A N substitutional on C (next to 2 Si and 2 Sn) in Sn4Si4C5Ge3 (Pm) (1 in 10) was studied in DFT-PBEsol, where its substitution energy equals -0.93 eV. Within DFT-r2SCAN, a Sc substitutional on vanadium in VMoS4 (P-6m2) (1 in 4) (remark: doubtful: it includes the strain energy of another functional's geometry) is found to have a substitution energy of 0.00 eV. Within DFT-r2SCAN, Sc substituting for Ta in TiTaAl4 (Amm2) (1 in 6) (remark: doubtful: it includes the strain energy of another functional's geometry) is found to have a substitution energy of -0.64 eV. Within WC, Sn substituting for Si in 3C-SiC (F-43m) (1 in 16) (remark: doubtful: it includes the strain energy of another functional's geometry) is found to have a substitution energy of 2.82 eV.